Compound  Space group  Theory  Remark  Mean electron effective mass [m_e]
Mg6Se5S  P-62m  DFT-LDA  -  0.14
LiTaOsGe  F-43m  MS0  -  0.35
Ba4CaS5  I4/mmm  LMBJ  -  0.56
ZnGa2O4  Cmcm  r2SCAN meta-GGA  -  0.23
SrSc2HfO6  R3  HISS  -  1.05
HfSn2S3Se3  P3m1  rVV10  -  0.45
SrHfF6  R-3m  r2SCAN meta-GGA  -  0.79
Sc4SeS5  Pm  vdW-DF2  -  1.04
GaY2ScN4  Cm  DFT (PBEsol)  -  0.30
Ba2Ag2SeTeBr2  P4mm  r2SCAN meta-GGA  -  0.34
Fr2K2OCl2  I4/mmm  r2SCAN+D3(BJ)-ATM  -  0.37
TlHSe  P-1  HSE06+D3(BJ)  -  0.24
AuCdAlS3  Cm  TASK  -  0.26
Ga2Al5As2Sb5  R3m  TASK  -  0.17
MgZn3Se4  P-43m  DFT (PBEsol)  -  0.11
BaSrSbF  P4/nmm  DFT (PBEsol)  doubtful  1.46